First-principles data

Ba2Mn3As2O2 in I-4m2 / vdW-DF (remark: doubtful: it includes the strain energy of another functional's geometry) / formation energy: -1.51 eV per atom
Sc2AlSi2 in Immm / MACE-MPA-0 (machine-learned potential) / formation energy: -0.68 eV per atom
WAg2Ni in Pmmm / SOGGA / formation energy: 0.56 eV per atom
Heusler MnCo2Ti in Fm-3m / DFT (LDA) / formation energy: -0.22 eV per atom
K2Pb2S3 in C2/m / DFT-PBEsol / formation energy: -0.77 eV per atom
MoNi in P4/nmm / AM05 / formation energy: 0.07 eV per atom
Sc2VPO8 in I-4m2 / DFT (LDA) / formation energy: -3.27 eV per atom
Mg4CdS5 in I-4m2 / DFT-PBEsol / formation energy: -1.26 eV per atom
Sn2Sb2Te5 in Cm / BEEF-vdW / formation energy: -0.16 eV per atom
Y3Zr in Pmm2 / DFT-HSE06 (remark: doubtful: it includes the strain energy of another functional's geometry) / formation energy: 0.10 eV per atom
RuRh3 in P-6m2 / DFT-PBEsol / formation energy: 0.02 eV per atom
Sr2YScPt4Zn2 in C222 / DFT-r2SCAN / formation energy: -0.95 eV per atom
Li2Mg2InGaO6 in C2 / r2SCAN+D3(BJ) (remark: doubtful: it includes the strain energy of another functional's geometry) / formation energy: -2.45 eV per atom
Cd2Mg2SSe3 in P3m1 / PET-OMAD-S (machine-learned potential) / formation energy: -0.91 eV per atom
Ir2Ni2GeSi in P4mm / DFT-r2SCAN / formation energy: -0.31 eV per atom
Sn4Si3C in P3m1 / DFT-PBEsol / formation energy: 0.44 eV per atom